r²SCAN predicts that BaSbF6 [C2/m, monoclinic] has an effective mass of electrons of 23.00 m_0.
r2SCAN+U+rVV10 predicts that MnNbOF5·4H2O [P21, monoclinic] has a density of states effective mass for electrons of 34 m_0, a CB effective density of states at 300 K of 5e+21 cm⁻³, a CB1–CB2 separation within the CBM spin channel of 0.00 eV, a m_dh* of 26 m_0, an effective density of states in the valence band at 300 K of 3.3e+21 cm⁻³ and an energy separation to the next valence band of the same spin of 0.00 eV.
r²SCAN predicts that Sr2Ga2S5 [Pbca] has a ⟨q_Bader⟩(Sr) of 1.57 e, a ⟨q_Bader⟩(Ga) of 1.31 e and a ⟨q_Bader⟩(S) of -1.15 e.
r2SCAN+rVV10 gives Ta2TeSe8 [I422, tetragonal] an avg. Bader vol. (Ta) of 12.9 Å3, an avg. Bader vol. (Te) of 36.9 Å3 and an avg. Bader vol. (Se) of 27.8 Å3.